DFT results

Q: What does PBEsol give for AuPd2Hf (P4/mmm)?
A: The lowest zone-center optical phonon frequency (negative if imaginary) is 93.24 cm⁻¹.

Task: estimate the SevenNet-0 (machine-learned potential) result for Cu2Pt3Mo (P4/mmm).
Answer: lowest zone-center optical phonon frequency (negative if imaginary) 42.81 cm⁻¹

Task: estimate the rVV10 result for GeSSe (Pmm2) (remark: doubtful: it relaxed to a cell whose proportions differ from the given one's by over 8%).
Answer: lowest zone-center optical phonon frequency (negative if imaginary) 66.59 cm⁻¹

Q: What does PET-OMAD-S (machine-learned potential) give for Ti2TaGe2 (P4/mbm)?
A: The lowest zone-center optical phonon frequency (negative if imaginary) is 89.80 cm⁻¹.

Q: What does PBEsol give for Al5Mn2V (I4/mmm)?
A: The lowest zone-center optical phonon frequency (negative if imaginary) is 175.1 cm⁻¹.

Task: estimate the PBEsol result for Al3RhLa3Ge2 (P-62m).
Answer: lowest zone-center optical phonon frequency (negative if imaginary) 86.47 cm⁻¹

Q: What does PBEsol give for Sn3Nb2 (Cmce)?
A: The lowest zone-center optical phonon frequency (negative if imaginary) is 41.58 cm⁻¹.

Q: What does SevenNet-0 (machine-learned potential) give for Pb5S2SeTe2 (Imm2)?
A: The lowest zone-center optical phonon frequency (negative if imaginary) is -61.14 cm⁻¹.